{"compound": "N", "space_group": "#12", "method": "rev-vdW-DF2", "me* [m_0]": 2.02}